Computed values

DFT-r2SCAN gives Pb2GeSi5 [P3m1] a calculated band gap of 0.00 eV.

rVV10 gives BiSeCl [P6_3mc] a calculated band gap of 1.10 eV.

DFT-HSE06 gives HfZrTaN3 [C2/c] a calculated band gap of 0.00 eV.

DSH predicts that 3R-MoS2 [R3m] (+1% uniaxial deformation along [0001]) has a calculated band gap of 1.53 eV.

DFT-HSE06 predicts that RaSrO2 [R-3m] has a calculated band gap of 3.86 eV.

As measured, ZnS (P63mc) has a band gap of 3.85 eV (4H). evGW@r2SCAN predicts that 4H-ZnS has a calculated band gap of 4.09 eV.

DFT-HSE06 gives Sr2HfPtO6 [C2/m] a calculated band gap of 3.45 eV.

DFT (LDA) predicts that RbKLi2Se2 [P4mm] (under biaxial strain of +1.5% in the (110) plane) has a calculated band gap of 2.35 eV.

DFT-HSE06 gives InGa3N3As [P3m1] (on the lattice of InAl3N3As) a calculated band gap of 0.00 eV.

DFT-HSE06 gives ordered Cd0.875Zn0.125S [P3m1] (in the Cd7ZnSe8 lattice) a calculated band gap of 1.85 eV.

TM gives LaYO2 [R-3m] a calculated band gap of 0.00 eV.

DFT-HSE06 gives MgSc2HfN4 [P2/m] a calculated band gap of 0.74 eV.